First-principles data

r2SCAN+U predicts that K2TlPuF6 [P21/c] has a dNN(Pu–F) of 2.27 angstrom, a dNN(K–F) of 2.62 angstrom and a dNN(Tl–F) of 2.66 angstrom.
r2SCAN gives ZrRu3Ga2 [P-3m1] a dNN(Ru–Ga) of 2.59 angstrom and a dNN(Zr–Ru) of 2.64 angstrom.
r2SCAN+U+rVV10 gives KNaMoBr6 [P-31c] a dNN(Mo–Br) of 2.56 angstrom, a dNN(Na–Br) of 2.92 angstrom and a dNN(K–Br) of 3.19 angstrom.
r2SCAN gives Ca3PdZn [P2_1/m] a first-neighbor distance r(Zn–Zn) of 2.45 angstrom and a dNN(Ca–Pd) of 3.00 angstrom.
r2SCAN gives Ca2GaGe3 [Fmmm] a dNN(Ga–Ge) of 2.42 angstrom, a first-neighbor distance r(Ge–Ge) of 2.49 angstrom and a dNN(Ca–Ge) of 3.19 angstrom.
r2SCAN gives Ag5AsS5 [C2/m] a dNN(Ag–S) of 2.45 angstrom and a dNN(As–S) of 2.52 angstrom.
r2SCAN+rVV10 predicts that Ca3BiBr3 [Pm-3m] has a dNN(Ca–Bi) of 3.06 angstrom and a dNN(Ca–Br) of 3.06 angstrom.
r2SCAN predicts that Pt3B [Imm2] has a dNN(Pt–B) of 2.16 angstrom.